First-principles data

Calculations on gaseous TaCl3(OEt) (name: trichloro(ethoxo)tantalum) with G0W0@ωB97X-D3(BJ)//ωB97X-D3(BJ) (remark: not checked against measurements) yield a binding energy of occupied level 19, counted from the highest, with levels of like energy grouped of 24.5 eV, a binding energy of occupied level 20, counted from the highest, with levels of like energy grouped of 24.8 eV and a binding energy of occupied level 21, counted from the highest, with levels of like energy grouped of 31.4 eV.

Calculations on gaseous MoCl4(NH2) (name: amidotetrachloromolybdenum) with G0W0@ωB97X-D3(BJ)//ωB97X-D3(BJ) (remark: not checked against measurements) yield a binding energy of occupied level 19, counted from the highest, with levels of like energy grouped of 24.5 eV, a binding energy of occupied level 20, counted from the highest, with levels of like energy grouped of 25.2 eV and a binding energy of occupied level 21, counted from the highest, with levels of like energy grouped of 27.6 eV.